Simulation summary

Crystal, Symmetry, System, Method, Result
trigonal Ca4MgAl10C10, P-3m1, -, HSE06 hybrid DFT, calculated band gap 1.63 eV
Ti2Mo3CrC6, P3m1, -, r2SCAN meta-GGA, energy of formation -0.41 eV per atom
Sr2Al2TiGeO6(BO3)2, P-3, temperature: 300, HSE06 hybrid DFT, lattice thermal conductivity in its best direction at 300 K by the Boltzmann equation in HSE06 6.94 W/(m K); mean lattice thermal conductivity with one isotope of each element at 300 K by the Boltzmann equation in HSE06 5.29 W/(m K); share of the heat-carrying phonons' scattering that is by four-phonon collisions at 300 K by the Boltzmann equation in HSE06 10.0 %; free path beyond which half of the heat is carried at 300 K by the Boltzmann equation in HSE06 14.6 nm; lattice thermal conductivity along a at 300 K by the Boltzmann equation in HSE06 6.94 W/(m K); lattice thermal conductivity along b at 300 K by the Boltzmann equation in HSE06 6.94 W/(m K)
trigonal OsBeGe, P3_112, -, r2SCAN meta-GGA, energy of formation -0.17 eV per atom
tetragonal Li5Mg2Nb5Ag6Sn2, P4/mmm, -, r2SCAN meta-GGA, calculated band gap 0.00 eV
orthorhombic ordered MgTe0.5S0.5, Pna2_1, -, r²SCAN+rVV10, net moment 0.00 μB per atom
orthorhombic TiTaIrPtSi2, Pmm2, -, HSE06 hybrid DFT, calculated least direct gap 1.75 eV; density 10.99 g/cm³
cubic ErHg2In, Fm-3m, -, r2SCAN meta-GGA, volume 23.2 Å³ per atom
rhombohedral Ge2SbSe2, R3m, -, HSE06+D3, volume 24.8 Å³ per atom
cubic Cs3KSn, I-43m, -, r2SCAN meta-GGA, calculated band gap 0.00 eV
monoclinic NaGa3Se5, P2_1/c, -, HSE06 hybrid DFT, calculated band gap 2.66 eV
monoclinic zinc diarsenide, -, "wavelength: 850, thickness: 600, diameter: 5, bias: 1.2, gap: G0W0, bands: hse06", "a photodiode's simulation (drift-diffusion, with G0W0's gap, HSE06's carriers and r²SCAN's spectrum)", photodiode bandwidth 66.39 GHz; quantum efficiency at 850 nm 85 %; bandwidth-efficiency product 56.54 GHz; saturation current density 25386.6 A/cm²